Simulation summary

We ran r2SCAN + spin-orbit coupling on SrAcCrO₄ (I4mm, No. 107) and found that its MAE/V is -0.090 MJ/m³ and its magnetic anisotropy energy (MAE) is -0.055 meV per magnetic atom.

We ran r2SCAN + spin-orbit coupling on Ni₉GaSi₂ (P4/mmm, No. 123) and found that its MAE/V is 0.045 MJ/m³ and its magnetic anisotropy energy (MAE) is 0.0040 meV per magnetic atom.

When V₃Cr₁₃ (Amm2, No. 38) is calculated with r2SCAN + spin-orbit coupling, the MAE/V is 0.0004 MJ/m³ and the magnetic anisotropy energy (MAE) is 0.00 meV per magnetic atom.

We ran r2SCAN + spin-orbit coupling on Ba₂TaMoO₆ (Fm3̄m, No. 225) and found that its MAE/V is 0.15 MJ/m³ and its magnetic anisotropy energy (MAE) is 0.13 meV per magnetic atom.

When Mn₂Pd₉Bi (P4/mmm, No. 123) is calculated with r2SCAN + spin-orbit coupling, the MAE/V is -0.039 MJ/m³ and the magnetic anisotropy energy (MAE) is -0.023 meV per magnetic atom.

When CrNi6Ag (P4/mmm) is calculated with r2SCAN + spin-orbit coupling, the MAE/V is 0.11 MJ/m³, the magnetic anisotropy energy (MAE) is 0.030 meV per magnetic atom, the magnetocrystalline anisotropy field μ₀H_A is 0.88 T, the κ (magnetic hardness) is 1.21 and the theoretical (BH)_max is 18 kJ/m³.

When LaMn₂GeN (Cmcm, No. 63) is calculated with r2SCAN + spin-orbit coupling, the MAE/V is 0.0026 MJ/m³ and the magnetic anisotropy energy (MAE) is 0.0007 meV per magnetic atom.

We ran r2SCAN + spin-orbit coupling on Fe₃Pd₄ (C2/m, No. 12) and found that its MAE/V is 0.19 MJ/m³, its magnetic anisotropy energy (MAE) is 0.038 meV per magnetic atom, its magnetocrystalline anisotropy field μ₀H_A is 0.37 T, its κ (magnetic hardness) is 0.38 and its theoretical (BH)_max is 265 kJ/m³.

We ran r2SCAN + spin-orbit coupling on Hf2Mn (P-3m1) and found that its MAE/V is 0.42 MJ/m³ and its magnetic anisotropy energy (MAE) is 0.15 meV per magnetic atom.

When Co₃Zn₂ (R3̄m, No. 166) is calculated with r2SCAN + spin-orbit coupling, the MAE/V is -0.10 MJ/m³ and the magnetic anisotropy energy (MAE) is -0.012 meV per magnetic atom.

When Hf₄Co (I4/m, No. 87) is calculated with r2SCAN + spin-orbit coupling, the MAE/V is 0.41 MJ/m³ and the magnetic anisotropy energy (MAE) is 0.25 meV per magnetic atom.

When MnNiRh14 (P4/mmm) is calculated with r2SCAN + spin-orbit coupling, the MAE/V is -0.13 MJ/m³ and the magnetic anisotropy energy (MAE) is -0.087 meV per magnetic atom.

We ran r2SCAN + spin-orbit coupling on GdScO₃ (R3̄, No. 148) and found that its MAE/V is 0.21 MJ/m³ and its magnetic anisotropy energy (MAE) is 0.087 meV per magnetic atom.

We ran r2SCAN + spin-orbit coupling on Sc₃MnAl₃Sn₂ (P6̄2m, No. 189) and found that its MAE/V is 0.039 MJ/m³ and its magnetic anisotropy energy (MAE) is 0.042 meV per magnetic atom.

When Y₂CoGaC (P4/mmm, No. 123) is calculated with r2SCAN + spin-orbit coupling, the MAE/V is 0.49 MJ/m³ and the magnetic anisotropy energy (MAE) is 0.28 meV per magnetic atom.

When Y₆VBi₂ (P6̄2m, No. 189) is calculated with r2SCAN + spin-orbit coupling, the MAE/V is -0.13 MJ/m³ and the magnetic anisotropy energy (MAE) is -0.22 meV per magnetic atom.